## methylated amorphous SiO₂ with 2.8 × 10¹⁴ Si-CH₃/cm² and 1.4 × 10¹⁴ OH/cm² (SiOCH model), reaction O-H* + TiI4 → O-TiI3* + HI, 1.45 nm² cell
HSE06-D3(BJ)//r2SCAN+rVV10 results
remark: r2SCAN+rVV10 missed its lab check on barriers; one patch of a glass that a learned potential made; the slab may have a lower form
activation barrier (from the adsorbed state): 0.54 eV
transition-state energy (relative to the separated reactants): -0.38 eV

## clean In₀.₅Ga₀.₅As(001) with the c(4×4)β reconstruction, reaction 2 As (top layer) → As2(g) + a dimer vacancy (desorption of a group V dimer) at the two atoms of one dimer (bare As and bare As), the dimer is the middle one of its block, 1.38 nm² cell
r2SCAN+rVV10 results
remark: not checked against measurements; for the first to leave a perfect terrace; no saddle was found; one random arrangement of the alloy
activation barrier: 3.75 eV

## Si(100) 2×1 with both atoms of every dimer bearing one Cl, etch step (*Si)2SiCl2 + Cl2(g) → (*Si)SiCl3 + *SiCl (Cl2 breaking the Si-Si back bond; once the site has reacted with 1 Cl2), 1.18 nm² cell
ωB97M-V//r2SCAN+rVV10 with a CCSD(T) cluster correction results
remark: r2SCAN+rVV10 missed its lab check on barriers; a lower path may exist; includes the strain of a crowded layer
activation barrier (from the adsorbed state): 0.73 eV
transition-state energy (relative to the separated reactants): 0.52 eV
reverse barrier: 3.27 eV
overall barrier (largest rise from any state to a later one): 0.73 eV

## amorphous InGaZnO₄ surface with an OH density of 6.9 nm⁻², reaction O-H* + O-W(NtBu)2(NMe2)* → (O)2W(NtBu)2* + HNMe2 (later ligand exchange; following O-H* + W(NtBu)2(NMe2)2 → O-W(NtBu)2(NMe2)* + HNMe2; the grafted W is bonded to one O and one OH of the surface), 1.16 nm² cell
rev-vdW-DF2//r2SCAN+rVV10 results
remark: r2SCAN+rVV10 missed its lab check on barriers; one patch of a glass that a learned potential made
activation barrier: 0.95 eV
reverse barrier (from the adsorbed products): 0.42 eV

## bare rhenium (0001) facet, etch step XeF2(g) → F (on 1 Re) + XeF (on 3 Re) (XeF2 breaking its Xe-F bond), 1.05 nm² cell
r2SCAN+rVV10 results
remark: not checked against measurements; no saddle was found
activation barrier (from the start of the path): 0.00 eV

## amorphous Si3N4 with 4.3 NH2 and 4.3 NH per nm², reaction NH2* + MeSH → SMe* + NH3 (MeSH = methanethiol), 1.16 nm² cell
r2SCAN+rVV10 results
remark: this method missed its lab check on barriers; its edge-sharing tetrahedra may be unusually reactive; one patch of a glass that a learned potential made; the slab has a lower form
activation barrier (from the adsorbed state): 1.12 eV
transition-state energy (relative to the separated reactants): 0.50 eV

## bare Mo(110), reaction [CH3S]* + MoCl5 → Cl* + [CH3S]MoCl4 at a full inhibitor layer of methanethiol (bound by MeSH → CH3S* + ½ H2; 7.8 per nm²), 1.54 nm² cell
rev-vdW-DF2//r2SCAN+rVV10 results
remark: not checked against measurements; from a constrained structure, not a true saddle; the adsorbed precursor is ionized, so this holds only at about one per cell
activation barrier (from the adsorbed state): 1.92 eV

## Ge(111) surface with each topmost Ge atom bonded to one H atom, etch step (*Ge)3GeH + HF(g) + H2O(g) → (*Ge)3GeF + H2(g) + H2O(g) (HF replacing H, with H2O as the proton's relay), 1.25 nm² cell
RPBE//r2SCAN+rVV10 results
remark: r2SCAN+rVV10 missed its lab check on barriers
activation barrier (from the adsorbed state): 1.46 eV
transition-state energy (relative to the separated reactants): 1.29 eV
reverse barrier (from the adsorbed products): 1.69 eV